Calculated properties

r²SCAN gives monoclinic HfSnO₄ (space group P2/c) a shear modulus G of 88 GPa and a modulus of elasticity in tension of 230 GPa. r²SCAN+DMFT at 600 K with a fixed double counting predicts that trigonal KBa₂CrNbReO₉ (space group P3m1) (double counting: fixed, bands: r2scan, kelvin: 600) (remark: sensitive to the assumed scattering) has a paramagnetic-state power factor at 600 K from dynamical mean-field theory of 1.3 μW/(cm K²). HSE gives thortveitite-type Lu₂Si₂O₇ a HSE06 BTE lattice thermal conductivity κL in the best-conducting direction at 300 K of 11.79 W m⁻¹ K⁻¹. r²SCAN gives monoclinic CuB₃S₄ (space group C2/m) a volume of 14 Å^3/atom.